## tetragonal MgTm₂Ge₂ in No. 127, (110) surface plane, terminated by Tm over Ge
r2SCAN results
work function Φ: 2.92 eV

## hexagonal TlPdCe in No. 189, (0001) surface plane, terminated by Ce₃Pd over Pd₂Tl₃
r2SCAN results
work function Φ: 2.81 eV

## hexagonal Ir₂YBa₃O₉, (101̄1) surface plane, terminated by BaO over Ba₂O₆
r2SCAN results
work function Φ: 2.95 eV

## orthorhombic Ni₂YSi in No. 62, (010) surface plane, terminated by Ni over YSi
r2SCAN results
work function Φ: 3.92 eV